| Crystal | System | Theory | Remark | In 3d core-level binding energy shift relative to the In average in the defect-free film [eV] |
|---|---|---|---|---|
| a-InGaZnO4 (low density, 5.24 g/cc) | In atom (with a share of the trapped electrons; neighbours O at 2.05, 2.10, 2.15 and 2.22 Å; nearest metal In at 2.81 Å; 5.82 Å from the defect) at an O vacancy holding one H (charge -1; as H on metal; the missing O was bonded to 2 Ga and 1 Zn; nearest metals Ga at 1.8 Å, Zn at 2.0 Å, Ga at 2.8 Å, Zn at 3.1 Å and Zn at 3.6 Å) | LAK ΔSCF on r2SCAN geometries | not checked against measurements; a learned potential made the glass; it may ionize in a larger cell; metals trap two of the electrons, and in HSE06 such forms are almost never as stable as charge +1; without the cell's charged background, about 0.2 eV higher per unit of positive charge | -0.79 |